Calculated properties

formula  space group  theory  min. optical phonon freq. at Γ (imag. as negative) [cm-1]
SnTiS₃Se  Pm, #6  rVV10  -36.42
La2NTe  P4/nmm  MACE-MPA-0 (machine-learned potential)  42.59
MnFe4Co  P3m1  r2SCAN meta-GGA  105.8
Al₄PdY₅  P4/mmm, #123  DFT (PBEsol)  57.56
TaTi₂Si₂  P4/mbm, #127  PET-MAD-S 1.6 (machine-learned potential)  96.55
Sc3CuZn3Si2  P-62m  DFT (PBEsol)  133.9
Ni₄CaSi₆  I-42m, #121  DFT (PBEsol)  82.71
VTiC₂  P6₃/mmc, #194  SevenNet-l3i5 (machine-learned potential)  136.4
AlPtMg₂  P6₃/mmc, #194  PET-OMAD-S (machine-learned potential)  69.74
Co₆Mn₅Si  Immm, #71  DFT (PBEsol)  148.6
CuPt₄  I4/m, #87  MEAM (force field)  101.0
Y4Ag  I4/mmm  SevenNet-l3i5 (machine-learned potential)  50.64